Compound & Space group & System & Theory & Remark & Result \\
\hline
BiAs3Se6 & P21/m & - & r2SCAN and r2SCAN+rVV10 & - & high-frequency dielectric constant 15.8; ionic dielectric constant 60.2; refractive index n 3.98; birefringence magnitude 1.248; sub-bandgap reflectance 0.358; high-frequency polarizability α$_{∞}$ 51.0 Å³ per formula unit \\
LaH3 & Fm-3m & holes & r2SCAN with spin–orbit coupling & The undoped crystal's own electrons and holes change the coefficient by 10 μV/K or more up to 10¹⁸ per cm³ at 300 K, up to 10¹⁹ at 600 K and up to 10²⁰ at 900 K, and the second set's often at heavier doping and lower temperature too. Those values hang on the gap, and on giving electrons and holes the same relaxation time. r2SCAN usually makes a gap too narrow. HSE06 gives these bands a gap of 0.21 eV & thermoelectric power (TEP) at 300 K with doping of 1e+18 per cubic centimetre 92 uV/K; thermoelectric power (TEP) at 300 K with doping of 1e+19 per cubic centimetre 126 uV/K; thermoelectric power (TEP) at 300 K with doping of 1e+20 per cubic centimetre 34 uV/K \\
Ba$_{3}$Tm$_{2}$O$_{5}$Cl$_{2}$ & I4/mmm, tetragonal & - & r2SCAN & - & strongest infrared line wavenumber 230 cm⁻¹; highest infrared intensity among the vibrational modes 2578 km/mol; total intensity of the IR-active modes 7211 km/mol; highest polar LO phonon frequency 739 cm⁻¹ \\
RbSnIO6 & P6322 & - & r2SCAN & - & maximum Pockels coefficient r$_{max}$ 0.07 pm/V; maximum electro-optic figure of merit n³r 0.31 pm/V; max. EO figure of merit n³r/ε$_{r}$ (ε$_{r}$ parallel to the field) 0.04 pm/V \\